## Ta₃Ru₃Pd₂ (Pmmm, #47), -1.5% isotropic strain within the (100) plane
r²SCAN results
longest distance from Ta to its first shell of neighbours: 2.923 Å
strain normal to the (100) plane: 1.456 %

## Ta₂Se₅ (Pmmn, #59)
HSE06+D3 results
longest distance from Ta to its first shell of neighbours: 2.646 Å

## LaTaN₂O (Fmmm, #69), +1.5% isotropic strain within the (001) plane
HSE06 results
longest distance from Ta to its first shell of neighbours: 2.083 Å
strain normal to the (001) plane: -0.817 %

## TiTaCu5Pt (Pmm2)
r²SCAN results
longest distance from Ta to its first shell of neighbours: 2.744 Å

## TaGe2 (Pnma)
r²SCAN results
longest distance from Ta to its first shell of neighbours: 2.911 Å

## tantalum(V) oxide (Cmmm, #65)
HSE06 results
longest distance from Ta to its first shell of neighbours: 2.198 Å

## Y2TaCo2 (Immm), -3% biaxial strain in the (001) plane
r²SCAN results
longest distance from Ta to its first shell of neighbours: 2.415 Å
strain normal to the (001) plane: 2.891 %

## TiTaRe₃ (Fmm2, #42), external pressure of 20 GPa
r²SCAN results
longest distance from Ta to its first shell of neighbours: 2.690 Å
change in volume: -5.862 %

## TaNbN (Cm), -1.5% biaxial strain in the (001) plane
r²SCAN results
longest distance from Ta to its first shell of neighbours: 2.149 Å
strain normal to the (001) plane: 1.363 %

## TaPt₂Pd (Pmmn, #59), -0.8% isotropic strain within the (001) plane
r²SCAN results
longest distance from Ta to its first shell of neighbours: 2.848 Å
strain normal to the (001) plane: 0.705 %

## Ti₃TaC₃ (Cmcm, #63)
r²SCAN results
longest distance from Ta to its first shell of neighbours: 2.174 Å

## C₄H₁₂Br₆O₄Ta₂ (P1̄, #2), -3% isotropic strain within the (001) plane
HSE06+D3 results
longest distance from Ta to its first shell of neighbours: 1.813 Å
strain normal to the (001) plane: 1.224 %

## Cr₂TaMoC₄ (Pmm2, #25), [010] axis strained uniaxially by -1.5%
r²SCAN results
longest distance from Ta to its first shell of neighbours: 2.227 Å
mean transverse strain: 0.359 %

## HfTa4C3N (Cm), +0.5% uniaxial strain along [100]
r²SCAN results
longest distance from Ta to its first shell of neighbours: 2.267 Å
mean transverse strain: -0.122 %

## Ta₃Mo₅ (Imm2, #44)
r²SCAN results
longest distance from Ta to its first shell of neighbours: 3.237 Å

## ZrTa4Mo (Amm2)
r²SCAN results
longest distance from Ta to its first shell of neighbours: 3.498 Å

## Ta₂CrFeRu₂ (C2/m, #12), [100] axis strained uniaxially by +4.5%
r²SCAN results
remark: doubtful
longest distance from Ta to its first shell of neighbours: 3.109 Å
mean transverse strain: -1.127 %

## lithium orthotantalate (Pmn2₁, #31), external pressure of 2.5 GPa
HSE06 results
longest distance from Ta to its first shell of neighbours: 2.020 Å
change in volume: -9.295 %

## BaTa₂Se₂S₄ (Cm, #8), external pressure of 0.5 GPa
HSE06 results
longest distance from Ta to its first shell of neighbours: 2.829 Å
change in volume: -1.148 %

## Al₂TaC₂ (Immm, #71), external pressure of 4.5 GPa
r²SCAN results
longest distance from Ta to its first shell of neighbours: 2.170 Å
change in volume: -2.223 %

## tantalum monoboride (Cmcm, #63)
r²SCAN results
longest distance from Ta to its first shell of neighbours: 2.562 Å

## LaTaO4 (Cmc21), -3% uniaxial strain along [100]
r²SCAN results
longest distance from Ta to its first shell of neighbours: 2.153 Å
mean transverse strain: 1.101 %